formula	case	functional	remark	ΔE relative to the wurtzite film [meV per formula unit]
layered hexagonal (held flat) AlN with Mg on 8.33% of the cation sites and Hf on 8.33% of the cation sites	clamped to the wurtzite phase's (0001) plane at +2% biaxial strain, one quasi-random Al40Mg4Hf4N48 cell	DFT (LDA)	not checked against measurements	159.9